Relaxed structures from a DFT study of Cl on S's site at the Zn core of the 30° Shockley partial in ZnS (F-43m)

They can include metastable forms and reference structures, such as a clean host or a free molecule. Learned potentials proposed many of the starting structures, and made any amorphous part.

The defect in the dipole's cell (ClS287Zn288, net moment 1 μB), relaxed in r2SCAN:
576
Lattice="20.4859 -18.6917 0.9476 19.2474 18.6917 -1.1336 0 0 15.2456" pbc="T T T"
Zn 12.67 9.675 -0.46
Zn 25.904 9.771 -0.528
S 12.695 12.031 -0.456
S 25.896 12.078 -0.486
S 21.553 5.843 -0.369
Zn 17.104 6.583 -0.367
Zn 23.738 6.643 -0.429
S 17.101 8.922 -0.398
S 23.714 8.959 -0.444
Zn 19.3 9.715 -0.394
S 19.316 12.047 -0.371
Zn 14.913 12.799 -0.383
Zn 21.52 12.849 -0.4
Zn 21.59 3.527 -0.287
S 21.553 15.177 -0.332
Zn 17.181 15.938 -0.293
Zn 19.583 0.407 -0.102
Zn 12.988 0.328 -0.024
S 22 -3.495 0.091
Zn 24.225 -2.997 0.142
Zn 17.553 -2.731 0.091
S 15.39 -3.52 0.168
S 28.763 -3.45 0.212
Zn 28.75 -5.832 0.306
S 13.263 -6.657 0.361
Zn 11.034 -2.732 0.393
Zn 8.856 -5.836 0.558
S 8.839 -3.541 0.643
S 35.447 -3.549 0.636
Zn 31.008 -2.719 0.571
Zn 4.517 -2.704 0.747
S 37.779 -0.413 0.766
Zn 35.611 0.379 0.816
S 4.584 -0.372 0.854
S 31.114 -0.377 0.882
Zn 2.423 0.412 0.921
Zn 9.134 0.307 0.962
S 35.745 2.709 0.997
Zn 4.834 3.516 1.098
Zn 31.426 3.575 1.149
S 9.325 2.675 1.221
S 31.438 5.882 1.196
S 29.219 2.858 1.347
Zn 7.123 6.589 1.254
S 11.561 5.76 1.413
Zn 27.025 6.695 1.353
S 27.009 8.997 1.367
Zn 24.813 12.873 1.432
Zn 11.571 3.372 1.461
S 18.241 5.825 1.545
S 24.853 5.854 1.47
Zn 13.764 6.544 1.492
Zn 20.427 6.618 1.536
S 13.778 8.901 1.453
S 20.413 8.944 1.51
Zn 15.983 9.684 1.505
Zn 22.609 9.743 1.469
S 16.009 12.028 1.523
S 22.611 12.065 1.498
Zn 18.218 12.82 1.539
S 16.117 2.706 1.602
S 22.742 2.73 1.616
Zn 18.291 3.494 1.631
Zn 24.914 3.544 1.57
S 18.263 15.157 1.607
Zn 20.476 15.963 1.583
S 27.202 -0.427 1.738
S 20.708 -0.413 1.81
Zn 16.304 0.375 1.815
S 14.165 -0.414 1.885
Zn 29.257 0.619 1.91
S 23.084 -15.942 2.032
S 18.684 -3.511 2.004
Zn 20.861 -2.748 2.005
Zn 22.788 0.47 1.982
Zn 18.702 -15.177 2.069
S 18.761 -12.844 2.135
S 25.375 -12.827 2.12
Zn 20.968 -12.059 2.106
S 20.984 -9.719 2.124
Zn 23.19 -8.957 2.129
S 23.183 -6.607 2.092
Zn 25.399 -5.891 2.144
Zn 18.736 -5.843 2.095
S 25.365 -3.525 2.071
Zn 27.579 -2.752 2.071
Zn 14.256 -2.732 2.071
Zn 14.398 -12.053 2.224
S 27.625 -9.737 2.193
Zn 16.578 -8.945 2.172
S 16.553 -6.623 2.151
S 29.855 -6.613 2.229
S 14.388 -9.74 2.256
Zn 29.841 -8.985 2.282
Zn 12.157 -5.871 2.274
S 12.124 -3.584 2.262
Zn 9.971 -8.934 2.398
S 9.953 -6.632 2.446
Zn 32.083 -5.884 2.392
S 32.126 -3.531 2.459
Zn 34.363 -2.771 2.549
S 5.58 -3.503 2.64
Zn 7.795 -2.693 2.569
S 34.517 -0.431 2.712
Zn 38.88 0.393 2.682
S 1.319 -0.39 2.819
S 7.835 -0.386 2.75
Zn 5.705 0.408 2.765
Zn 32.363 0.369 2.777
Zn 34.676 3.508 2.912
S 5.93 2.749 3.004
S 32.477 2.706 3.017
Zn 8.201 3.435 3.112
Zn 30.348 6.677 3.114
S 8.221 5.808 3.167
Zn 28.159 3.665 3.271
S 28.132 5.952 3.252
Zn 10.446 6.543 3.302
S 10.457 8.916 3.253
Zn 25.905 9.769 3.286
S 25.896 12.077 3.326
S 12.763 2.667 3.409
S 14.91 5.802 3.409
S 21.556 5.84 3.439
Zn 17.104 6.584 3.445
Zn 23.741 6.642 3.382
S 17.101 8.923 3.414
S 23.715 8.959 3.367
Zn 12.67 9.674 3.352
Zn 19.3 9.715 3.417
S 12.695 12.03 3.356
S 19.315 12.047 3.44
Zn 14.911 12.799 3.43
Zn 21.52 12.849 3.411
S 19.443 2.713 3.541
S 26.026 2.738 3.453
Zn 14.947 3.454 3.488
Zn 21.608 3.523 3.532
S 21.552 15.177 3.479
Zn 17.181 15.938 3.52
S 10.931 -0.542 3.7
S 17.438 -0.405 3.735
S 24.011 -0.411 3.726
Zn 19.588 0.388 3.724
Zn 26.165 0.417 3.671
Zn 12.988 0.328 3.788
Zn 21.996 -15.169 3.942
S 22 -3.511 3.908
Zn 24.186 -2.755 3.944
Zn 17.552 -2.732 3.906
S 19.78 -15.963 3.968
S 22.063 -12.828 4.008
Zn 17.675 -12.061 4.048
Zn 24.28 -12.06 4.026
S 24.306 -9.709 4.038
Zn 19.877 -8.951 4.032
S 19.86 -6.615 4
Zn 22.055 -5.856 3.995
S 15.389 -3.52 3.98
S 28.769 -3.433 4.012
S 15.475 -12.859 4.116
S 17.68 -9.732 4.072
Zn 26.526 -8.965 4.094
S 26.539 -6.601 4.054
Zn 15.436 -5.837 4.06
Zn 28.752 -5.815 4.115
Zn 13.287 -8.958 4.171
S 13.264 -6.654 4.172
Zn 11.033 -2.732 4.205
S 11.08 -9.71 4.29
Zn 8.856 -5.836 4.37
Zn 31.028 -2.761 4.367
S 8.839 -3.54 4.454
S 35.446 -3.549 4.455
Zn 29.262 0.625 4.546
Zn 4.517 -2.704 4.559
S 37.782 -0.413 4.583
Zn 35.611 0.377 4.636
S 4.583 -0.372 4.665
S 31.287 -0.437 4.705
Zn 2.423 0.412 4.733
Zn 9.134 0.307 4.773
S 35.746 2.709 4.807
Zn 4.834 3.516 4.91
Zn 31.453 3.582 4.931
S 9.325 2.675 5.032
S 31.448 5.887 5
S 29.259 2.855 5.146
Zn 7.123 6.588 5.066
S 11.561 5.76 5.225
Zn 27.025 6.697 5.171
S 27.01 8.999 5.184
Zn 24.813 12.873 5.244
Zn 11.57 3.372 5.272
Zn 24.904 3.542 5.342
S 24.854 5.858 5.283
Zn 13.764 6.544 5.303
Zn 20.43 6.615 5.345
S 13.778 8.901 5.265
S 20.413 8.942 5.32
Zn 15.983 9.683 5.317
Zn 22.609 9.743 5.279
S 16.01 12.027 5.336
S 22.611 12.065 5.309
Zn 18.218 12.82 5.35
S 16.119 2.706 5.413
S 22.741 2.721 5.43
Zn 18.297 3.49 5.436
S 18.242 5.823 5.355
S 18.263 15.157 5.42
Zn 20.477 15.963 5.395
S 20.728 -0.4 5.631
S 27.384 -0.353 5.56
Zn 16.306 0.374 5.628
Zn 22.887 0.4 5.624
S 14.165 -0.414 5.697
S 23.084 -15.942 5.844
S 18.686 -3.509 5.817
S 25.373 -3.483 5.844
Zn 20.862 -2.732 5.802
Zn 18.703 -15.177 5.88
S 18.763 -12.843 5.947
S 25.376 -12.827 5.932
Zn 20.97 -12.056 5.918
S 20.989 -9.716 5.935
Zn 23.195 -8.947 5.94
S 23.193 -6.599 5.903
Zn 18.74 -5.839 5.904
Zn 25.399 -5.839 5.94
Zn 14.256 -2.731 5.882
Zn 27.581 -2.689 5.862
Zn 14.407 -12.048 6.03
S 27.626 -9.739 6.008
Zn 16.582 -8.942 5.983
S 16.555 -6.62 5.962
S 29.854 -6.611 6.038
S 14.392 -9.737 6.067
Zn 29.841 -8.983 6.092
Zn 12.157 -5.87 6.085
S 12.124 -3.584 6.074
Zn 9.971 -8.932 6.209
Zn 32.084 -5.893 6.208
S 9.954 -6.631 6.258
S 32.125 -3.541 6.282
Zn 34.358 -2.769 6.365
Zn 7.795 -2.692 6.381
S 5.58 -3.503 6.451
S 34.512 -0.426 6.543
Zn 38.883 0.393 6.497
S 1.321 -0.39 6.632
S 7.834 -0.386 6.562
Zn 5.705 0.409 6.576
Zn 32.371 0.423 6.601
Zn 34.695 3.518 6.724
S 5.93 2.749 6.816
S 32.487 2.736 6.83
Zn 8.201 3.435 6.924
Zn 30.35 6.671 6.915
Zn 28.144 3.62 7.04
S 8.221 5.808 6.979
S 28.142 5.917 7.058
Zn 10.447 6.544 7.113
S 10.457 8.917 7.064
Zn 25.904 9.772 7.099
S 25.896 12.079 7.139
S 12.763 2.667 7.22
S 14.91 5.803 7.22
S 21.554 5.839 7.25
Zn 23.736 6.643 7.188
S 17.101 8.922 7.225
S 23.714 8.961 7.179
Zn 12.671 9.673 7.165
Zn 19.3 9.716 7.226
S 12.697 12.028 7.172
Zn 14.913 12.798 7.243
Zn 21.52 12.849 7.222
S 26.014 2.749 7.254
Zn 14.948 3.455 7.296
Zn 21.612 3.516 7.323
Zn 17.105 6.583 7.253
S 19.315 12.048 7.251
S 21.553 15.178 7.291
Zn 17.182 15.937 7.333
Zn 26.196 0.439 7.413
S 19.442 2.717 7.353
S 10.931 -0.542 7.511
S 17.444 -0.401 7.546
S 24.047 -0.398 7.514
Zn 19.599 0.391 7.521
Zn 12.987 0.328 7.598
S 22.015 -3.499 7.71
Zn 17.553 -2.729 7.714
Zn 24.209 -2.737 7.724
S 19.78 -15.962 7.781
Zn 21.996 -15.168 7.754
S 22.063 -12.827 7.82
Zn 24.281 -12.058 7.837
S 24.306 -9.707 7.849
Zn 19.882 -8.945 7.841
S 19.866 -6.609 7.81
Zn 22.06 -5.841 7.799
S 15.389 -3.519 7.792
S 28.755 -3.434 7.819
S 15.481 -12.851 7.927
Zn 17.681 -12.056 7.859
S 17.684 -9.727 7.883
Zn 26.523 -8.954 7.901
S 26.532 -6.59 7.856
Zn 15.437 -5.836 7.87
Zn 28.745 -5.817 7.921
Zn 13.286 -8.959 7.98
S 13.265 -6.655 7.983
Zn 11.034 -2.732 8.016
S 11.079 -9.716 8.1
Zn 8.856 -5.835 8.181
Zn 30.998 -2.776 8.172
S 8.839 -3.54 8.266
S 35.447 -3.549 8.268
Zn 4.517 -2.704 8.37
S 37.783 -0.414 8.399
S 4.583 -0.371 8.477
S 31.203 -0.411 8.481
Zn 2.423 0.413 8.546
Zn 35.617 0.381 8.454
Zn 9.134 0.308 8.584
S 35.748 2.712 8.624
Zn 4.834 3.517 8.721
Zn 31.473 3.597 8.746
S 9.325 2.676 8.844
S 31.445 5.893 8.812
Zn 29.267 0.627 8.891
Zn 7.123 6.591 8.877
S 29.255 2.87 8.959
S 11.562 5.761 9.036
Zn 27.03 6.688 8.969
S 27.013 8.99 8.991
Zn 11.571 3.372 9.083
Zn 24.894 3.551 9.141
S 24.854 5.862 9.091
Zn 13.765 6.544 9.115
Zn 20.426 6.622 9.147
S 13.779 8.902 9.079
S 20.412 8.947 9.13
Zn 15.984 9.683 9.128
Zn 22.608 9.745 9.089
S 16.01 12.028 9.149
S 22.611 12.067 9.12
Zn 24.813 12.875 9.055
S 16.117 2.707 9.223
S 22.738 2.725 9.238
Zn 18.293 3.492 9.24
S 18.241 5.825 9.165
Zn 18.219 12.819 9.162
S 18.263 15.156 9.233
Zn 20.477 15.963 9.207
S 20.738 -0.396 9.438
S 27.325 -0.385 9.389
Zn 16.303 0.375 9.432
Zn 22.898 0.404 9.374
S 14.164 -0.414 9.508
S 18.69 -3.506 9.626
Zn 20.866 -2.73 9.593
S 23.084 -15.941 9.656
Zn 18.707 -15.175 9.694
S 25.376 -12.826 9.744
Zn 20.971 -12.055 9.729
S 20.989 -9.715 9.747
Zn 23.195 -8.947 9.75
S 23.19 -6.599 9.712
Zn 18.742 -5.837 9.711
Zn 25.396 -5.844 9.746
S 25.364 -3.484 9.656
Zn 14.256 -2.731 9.693
Zn 27.581 -2.745 9.688
S 18.764 -12.842 9.759
Zn 14.409 -12.045 9.841
S 27.625 -9.735 9.815
Zn 16.583 -8.94 9.793
S 16.557 -6.619 9.773
S 29.852 -6.609 9.846
S 14.392 -9.735 9.878
Zn 29.841 -8.982 9.902
Zn 12.157 -5.871 9.896
S 12.124 -3.584 9.885
Zn 9.972 -8.935 10.018
Zn 32.08 -5.886 10.018
S 9.954 -6.633 10.069
S 32.114 -3.526 10.087
Zn 34.355 -2.772 10.174
Zn 7.795 -2.692 10.192
S 5.58 -3.502 10.263
S 34.487 -0.425 10.346
Zn 38.881 0.394 10.313
S 1.319 -0.39 10.445
S 7.835 -0.386 10.373
Zn 5.706 0.409 10.387
Zn 32.353 0.422 10.406
Zn 34.692 3.518 10.538
S 5.931 2.749 10.627
S 32.476 2.734 10.645
Zn 8.201 3.436 10.735
Zn 30.352 6.675 10.733
S 8.222 5.809 10.79
Zn 28.133 3.636 10.875
S 28.142 5.923 10.869
Zn 10.447 6.544 10.924
S 10.457 8.918 10.874
Zn 25.906 9.77 10.906
S 25.897 12.077 10.949
S 12.763 2.667 11.032
S 14.91 5.802 11.032
Zn 23.738 6.649 10.996
S 17.102 8.922 11.036
S 23.715 8.964 10.99
Zn 12.669 9.678 10.976
Zn 19.301 9.714 11.039
S 12.692 12.036 10.983
Zn 21.52 12.849 11.034
S 26.007 2.753 11.059
Zn 14.947 3.455 11.107
Zn 21.595 3.542 11.109
S 21.551 5.855 11.057
Zn 17.105 6.584 11.064
S 19.317 12.047 11.063
Zn 14.911 12.8 11.054
S 21.554 15.177 11.102
Zn 17.178 15.939 11.144
Zn 26.169 0.456 11.248
S 19.438 2.719 11.162
S 10.931 -0.542 11.324
S 24.034 -0.405 11.314
Zn 19.583 0.392 11.31
S 17.436 -0.404 11.355
Zn 12.988 0.328 11.41
S 22.007 -3.505 11.515
Zn 24.193 -2.753 11.53
Zn 17.555 -2.731 11.522
S 19.78 -15.962 11.595
Zn 21.997 -15.167 11.566
S 22.063 -12.826 11.632
Zn 24.28 -12.058 11.649
S 19.863 -6.611 11.621
Zn 22.058 -5.851 11.608
S 15.391 -3.519 11.603
S 28.755 -3.445 11.641
S 15.476 -12.852 11.74
Zn 17.678 -12.057 11.671
S 17.682 -9.728 11.695
S 24.305 -9.706 11.661
Zn 26.523 -8.96 11.712
Zn 19.879 -8.947 11.652
S 26.531 -6.592 11.663
Zn 15.437 -5.837 11.681
Zn 28.749 -5.831 11.736
Zn 13.287 -8.958 11.792
S 13.265 -6.655 11.795
Zn 11.034 -2.732 11.828
S 11.079 -9.714 11.912
Zn 8.857 -5.836 11.992
Zn 31.001 -2.774 11.992
S 8.84 -3.541 12.077
S 35.441 -3.546 12.078
Zn 4.518 -2.703 12.181
S 37.767 -0.411 12.208
S 4.585 -0.371 12.288
S 31.183 -0.407 12.293
Zn 35.595 0.381 12.268
Zn 9.134 0.308 12.396
Zn 2.425 0.413 12.356
S 35.74 2.711 12.437
Zn 4.835 3.516 12.532
Zn 31.464 3.591 12.572
S 31.44 5.889 12.628
S 9.325 2.676 12.655
Zn 7.124 6.59 12.688
Zn 29.259 0.625 12.779
S 29.24 2.868 12.782
S 11.562 5.761 12.847
Zn 27.03 6.693 12.786
S 27.012 8.994 12.802
Zn 11.571 3.372 12.895
Zn 24.903 3.563 12.949
S 24.853 5.868 12.902
Zn 13.764 6.544 12.926
S 13.778 8.902 12.888
S 20.413 8.944 12.944
Zn 15.984 9.683 12.939
Zn 22.609 9.744 12.902
S 22.611 12.066 12.932
Zn 24.813 12.874 12.865
Zn 22.759 0.503 12.98
S 16.116 2.707 13.035
S 22.727 2.777 13.044
S 18.241 5.826 12.978
Zn 20.427 6.619 12.967
S 16.011 12.027 12.957
Zn 18.219 12.819 12.972
S 18.264 15.156 13.04
Zn 20.477 15.963 13.017
Zn 18.29 3.495 13.051
S 27.301 -0.405 13.185
Zn 16.303 0.376 13.246
S 14.165 -0.414 13.32
S 20.709 -0.405 13.252
S 18.69 -3.507 13.439
Zn 20.868 -2.744 13.397
S 23.085 -15.941 13.467
Zn 18.701 -15.176 13.506
Zn 20.969 -12.056 13.541
S 23.188 -6.596 13.526
Zn 18.738 -5.84 13.522
S 25.367 -3.484 13.462
Zn 27.598 -2.765 13.524
Zn 14.256 -2.732 13.504
S 18.761 -12.843 13.571
S 25.376 -12.826 13.554
S 20.987 -9.715 13.558
S 27.625 -9.736 13.626
Zn 16.58 -8.942 13.605
Zn 23.193 -8.95 13.563
S 16.555 -6.62 13.585
Zn 25.401 -5.865 13.556
Zn 14.404 -12.047 13.657
S 14.389 -9.737 13.69
Zn 29.842 -8.986 13.715
S 29.853 -6.613 13.661
Zn 12.158 -5.871 13.708
S 12.125 -3.585 13.697
Zn 9.973 -8.934 13.832
Zn 32.078 -5.878 13.833
S 9.954 -6.633 13.881
S 32.108 -3.519 13.907
Zn 34.349 -2.767 13.986
Zn 7.795 -2.692 14.003
S 5.58 -3.503 14.074
Zn 38.883 0.394 14.116
S 7.835 -0.386 14.184
S 34.465 -0.421 14.159
Zn 5.706 0.409 14.199
S 1.32 -0.39 14.252
Zn 32.318 0.416 14.268
S 5.931 2.749 14.439
Zn 34.68 3.515 14.353
S 32.468 2.733 14.465
Zn 8.201 3.436 14.546
S 8.221 5.809 14.601
Zn 30.344 6.667 14.553
Zn 28.124 3.625 14.715
S 28.131 5.917 14.681
Zn 10.447 6.543 14.736
S 10.457 8.917 14.687
S 12.763 2.667 14.843
S 14.91 5.802 14.843
S 25.976 2.743 14.874
Zn 14.947 3.455 14.92
S 19.432 2.723 14.977
S 10.931 -0.542 15.135
Cl 24 -0.393 15.126
Zn 26.311 0.491 15.073
S 17.439 -0.403 15.167
S 19.781 -15.962 15.403
Zn 21.997 -15.168 15.376
S 22.062 -12.828 15.443
S 19.858 -6.611 15.433
Zn 22.05 -5.86 15.426
Zn 17.675 -12.059 15.483
Zn 24.28 -12.06 15.459
S 17.68 -9.729 15.506
S 24.304 -9.709 15.471
Zn 26.524 -8.963 15.524
Zn 19.878 -8.95 15.465
S 26.53 -6.596 15.479
Zn 15.435 -5.838 15.494
S 15.473 -12.854 15.552
Zn 13.283 -8.962 15.606
S 11.076 -9.72 15.724
